Calculated properties

| Compound | Symmetry | Case | Method | Remark | Result |
|---|---|---|---|---|---|
| CsAsH2 | Cm | (010) surface, 11.9 Å film | HSE06 | - | E_vac − E_CBM 1.43 eV |
| tetragonal intermetallic Ti2Ta5Nb | I4/mmm | neutral Ta vacancy (next to 8 Ta), supercell of 32 atoms | PBEsol | - | average DOS within approximately ±0.4 eV of the Fermi level 1.388 states/eV per atom |
| monoclinic cesium lithium selenide CsLiSe | P21/m | - | HSE06 | - | theoretical E_gap 2.79 eV |
| Ru4Rh5 | I4/mmm | (110) surface, 11.3 Å film | LDA | doubtful: it includes the strain energy of another functional's geometry | surface energy γ 3.73 J/m2 |
| monoclinic Zn3S2Te | Cc | As dopant on a S site (site 1 of 2), sublattice concentration 1/12 | HSE06 | - | theoretical widest band gap in the vicinity of the Fermi level 1.845 eV; total spin magnetic moment of the cell 1 μ_B; largest atomic spin magnetic moment 0.248 μ_B |
| Li3CeAs2 | P-3m1 | - | PBEsol | - | largest atomic spin magnetic moment 0.820 μ_B; average DOS within approximately ±0.4 eV of the Fermi level 1.594 states/eV per atom; near-E_F spin polarization 69.14 % |
| (110) tetragonal hafnium zirconium titanium nitride Hf2Zr2TiN5 surface | I4mm | 6.7-Å-thick slab | r2SCAN | - | workfunction 2.17 eV |
| monoclinic Ta2PtS4Se2 | C2/m | - | r2SCAN+D3(BJ) | - | mean bond length at the Ta site for 7-fold coordination 2.536 Å |